We ran MS-PBEl on Pt<sub>3</sub>ZrSe<sub>5</sub>Te<sub>3</sub> (space group P3m1, trigonal) and found that its calculated band gap is 0.0 eV.